Calculated properties

Y₂RuF₂ (space group I4/mmm), (100) surface plane, film thickness 3.5 Å by PBEsol => surface energy 1.15 J/m2
MgNi₄Ga₃ (space group R3̄m), (101̄0) surface plane, film thickness 4.7 Å by PBEsol (remark: doubtful: the cells may differ in a second way, such as a distortion that only some of them made, so their differences needn't come from the stated change) => surface energy 1.44 J/m2
ZrRuIn (space group Cmcm), (110) surface plane, film thickness 8.1 Å by HSE06 (remark: doubtful: it includes the strain energy of another functional's geometry) => surface energy 1.77 J/m2
La2AgCu (space group Pmc21), (110) surface, 3.7 Å film by BEEF-vdW (remark: doubtful: it includes the strain energy of another functional's geometry) => surface energy 0.98 J/m2
In₂CoNiSb₂ (space group R3m), (112̄0) surface plane, film thickness 8.7 Å by vdW-DF-C09 (remark: doubtful: it includes the strain energy of another functional's geometry) => surface energy 1.07 J/m2
Na2CN2 (space group C2/m), (100) surface, 9.5 Å film by HSE06 => surface energy 0.57 J/m2
ZrAuCu (space group I4mm), (100) surface plane, film thickness 5.1 Å by PBEsol => surface energy 2.01 J/m2
hcp nickel (space group P6₃/mmc), (112̄0) surface plane, film thickness 4.9 Å by LDA (remark: doubtful: it includes the strain energy of another functional's geometry) => surface energy 2.91 J/m2 [experimental value: Ni (Fm-3m): mean surface energy = 2.28 J/m² (crystal-vapor)]
RhPd₄Ni₄ (space group I4/mmm), (110) surface plane, film thickness 5.6 Å by MACE-MPA-0 (machine-learned potential) => surface energy 1.57 J/m2
MgPtPdGe (space group F4̄3m), (110) surface plane, film thickness 8.8 Å by PBEsol => surface energy 0.93 J/m2
W₃Mo₂Ni (space group Amm2), (010) surface plane, film thickness 8.1 Å by EAM (force field) => surface energy 2.64 J/m2
SrYCuS₃ (space group P2₁/m), (010) surface plane, film thickness 3.9 Å by r2SCAN+D3(BJ) (remark: doubtful: it includes the strain energy of another functional's geometry) => surface energy 0.84 J/m2
PdAuAg4 (space group C2/m), (010) surface, 8.1 Å film by HSE06 (remark: doubtful: it includes the strain energy of another functional's geometry) => surface energy 0.96 J/m2
Sr2Cu (space group Pnma), (010) surface, 8.6 Å film by MACE-MPA-0 (machine-learned potential) => surface energy 0.42 J/m2
La₂PdGa (space group P4/mmm), (110) surface plane, film thickness 10.3 Å by r2SCAN+SOC => surface energy 0.81 J/m2
SrLaNiO₄ (space group I4mm), (100) surface plane, film thickness 3.8 Å by MACE-MPA-0 (machine-learned potential) => surface energy 0.90 J/m2
TiNi₅ (space group Cmmm), (010) surface plane, film thickness 5.3 Å by PBEsol => surface energy 2.44 J/m2
Ti₇Sn₄ (space group R3̄m), (101̄1) surface plane, film thickness 9.5 Å by r2SCAN => surface energy 1.70 J/m2
CuPtSb (space group F-43m), (110) surface, 12.9 Å film by PET-OMAD-S (machine-learned potential) => surface energy 0.98 J/m2
Sc₃P₂ (space group Pnma), (010) surface plane, film thickness 5.6 Å by HSE06 (remark: doubtful: it includes the strain energy of another functional's geometry) => surface energy 1.72 J/m2
Mn₂IrN (space group P6̄m2), (112̄0) surface plane, film thickness 9.2 Å by r2SCAN (remark: doubtful: the cells may be in different spin or electronic states, so their differences needn't come from the stated change) => surface energy 1.59 J/m2
neptunium triiodide (NpI₃) (space group P6₃/m), (0001) surface plane, film thickness 9.1 Å by LDA (remark: not the ground state; doubtful: it includes the strain energy of another functional's geometry) => surface energy 0.40 J/m2
CaSn₂ (space group R3̄m), (112̄0) surface plane, film thickness 8.8 Å by r2SCAN => surface energy 0.81 J/m2
MoPt₃Pd₃ (space group P6₃/m), (0001) surface plane, film thickness 11.2 Å by vdW-DF-cx (remark: doubtful: it includes the strain energy of another functional's geometry) => surface energy 2.20 J/m2
NbO-type tungsten mononitride, (110) surface plane, film thickness 12.5 Å by r2SCAN+SOC => surface energy 3.56 J/m2
Ti₃PdNi₂ (space group P4/mmm), (101) surface plane, film thickness 10.8 Å by PBEsol => surface energy 2.33 J/m2
TiVAs (space group P4/nmm), (100) surface, 5.3 Å film by PBEsol => surface energy 2.26 J/m2
Ti₂MoPd (space group Fm3̄m), (110) surface plane, film thickness 4.4 Å by r2SCAN+SOC => surface energy 2.19 J/m2
BaHg₂ (space group Imma), (110) surface plane, film thickness 10.8 Å by MACE-MPA-0 (machine-learned potential) => surface energy 0.41 J/m2
Ti₃IrO (space group Cmcm), (110) surface plane, film thickness 11.4 Å by HSE12s (remark: doubtful: it includes the strain energy of another functional's geometry) => surface energy 2.34 J/m2
CoAgCu₄ (space group P4mm), (110) surface plane, film thickness 3.7 Å by r2SCAN+rVV10 => surface energy 1.82 J/m2
ordered LaP₀.₈As₀.₂ (space group Immm), (100) surface plane, film thickness 8.5 Å by SevenNet-l3i5 (machine-learned potential) => surface energy 1.09 J/m2